First-principles data

1. chalcopyrite zinc germanium arsenide, germanium-site silicon (Si$_{Ge}$), 1 in every 10 substituted: r2SCAN+D3(BJ) substitution energy -0.21 eV
2. Ni$_{9}$Sb$_{2}$Ta (space group P4/mmm, No. 123), tantalum-site niobium (Nb$_{Ta}$), 1 in every 4 substituted: SOGGA substitution energy 0.26 eV
3. S$_{6}$Se$_{4}$Sn$_{3}$Ti$_{2}$ (space group P3m1, No. 156), selenium-site bismuth (Bi$_{Se}$) (site 1 of 4), 1 in every 12 substituted: rVV10 (remark: doubtful: a label or description may not fit the structure that was computed) substitution energy 0.64 eV
4. CaO$_{4}$Ti$_{2}$ (space group Cmcm, No. 63), calcium-site antimony (Sb$_{Ca}$), 1 in every 6 substituted: MS-B86bl (remark: doubtful: it includes the strain energy of another functional's geometry) substitution energy 6.73 eV
5. AlAs$_{4}$GaIn$_{2}$ (space group P3m1, No. 156), indium-site cadmium (Cd$_{In}$) (site 1 of 2), 1 in every 8 substituted: hybrid DFT (HSE06) substitution energy 0.96 eV
6. MgRh$_{5}$Y$_{4}$ (space group P4/mmm, No. 123), yttrium-site hafnium (Hf$_{Y}$) (14-fold site), 1 in every 16 substituted: PET-OMat-S (machine-learned potential) substitution energy -0.35 eV
7. Au$_{2}$Nb$_{3}$ (space group I4/mmm, No. 139), gold-site antimony (Sb$_{Au}$), 1 in every 10 substituted: optB88-vdW (remark: doubtful: it includes the strain energy of another functional's geometry) substitution energy 0.97 eV
8. α-tin(II) sulfide (space group Pnma, No. 62), tin-site cadmium (Cd$_{Sn}$), 1 in every 16 substituted: DFT-PBEsol (remark: doubtful: it relaxed to a cell whose proportions differ from the given one's by over 8%) substitution energy 0.45 eV
9. Mg3Au2Ag2 (space group C2/m), In substituting for Mg (next to 2 Ag, 6 Au and 6 Mg), 1 in 12: MS-PBEl substitution energy 0.64 eV
10. PbFCl-type yttrium oxychloride, oxygen-site fluorine (F$_{O}$), 1 in every 8 substituted: SevenNet-l3i5+D3(BJ) (machine-learned potential) substitution energy 0.77 eV
11. As$_{2}$In$_{4}$NP (space group Pm, No. 6), indium-site zinc (Zn$_{In}$) (site 1 of 4), 1 in every 16 substituted: vdW-DF2 substitution energy 0.08 eV
12. BGaIn$_{2}$Sb$_{4}$ (space group Pmm2, No. 25), indium-site lead (Pb$_{In}$), 1 in every 8 substituted: DFT-PBEsol substitution energy 0.91 eV
13. AlBiF$_{6}$ (space group R-3, No. 148), bismuth-site germanium (Ge$_{Bi}$), 1 in every 4 substituted: DFT (r2SCAN) substitution energy 2.29 eV
14. AlAu (space group Cmcm, No. 63), aluminum-site cadmium (Cd$_{Al}$), 1 in every 12 substituted: hybrid DFT (HSE06) substitution energy 0.57 eV
15. CaCl$_{6}$Li$_{2}$Mg (space group R3, No. 146), calcium-site zinc (Zn$_{Ca}$), 1 in every 4 substituted: r2SCAN+rVV10 substitution energy 4.41 eV
16. molybdenum phosphide (MoP) (space group P3m1, No. 156), molybdenum-site indium (In$_{Mo}$), 1 in every 18 substituted: DFT-PBEsol substitution energy 4.36 eV
17. In2Al5P3As4 (space group R3m), Sb substituting for As (site 3 of 4), 1 in 12: r2SCAN+SOC (remark: doubtful: it includes the strain energy of another functional's geometry) substitution energy 0.80 eV
18. A15 Nb3Si (space group Pm-3n), As substituting for Si, 1 in 8: DFT-PBEsol substitution energy -0.02 eV
19. B3 aluminium phosphide, aluminum-site vanadium, 1 in every 27 substituted: WC (remark: doubtful: it includes the strain energy of another functional's geometry) substitution energy 1.68 eV
20. Cl$_{2}$FFeK (space group P4/mmm, No. 123), fluorine-site oxygen (O$_{F}$), 1 in every 6 substituted: DFT (r2SCAN) substitution energy 1.56 eV
21. Pb$_{6}$STe$_{5}$ (space group P-1, No. 2), lead-site antimony (Sb$_{Pb}$) (next to 1 S and 5 Te), 1 in every 12 substituted: DFT (r2SCAN) (remark: doubtful) substitution energy 1.58 eV
22. tetragonal PbTiO3 (space group P4mm), Lu substituting for Ti, 1 in 8: DFT (LDA) (remark: doubtful: it includes the strain energy of another functional's geometry) substitution energy 1.39 eV
23. Hf3S4Te2 (space group C2/m), Nb substituting for Hf (5-fold site), 1 in 9: rVV10 substitution energy 2.03 eV
24. gahnite (zinc aluminate), zinc-site calcium (Ca$_{Zn}$), 1 in every 8 substituted: DFT (r2SCAN) substitution energy -1.95 eV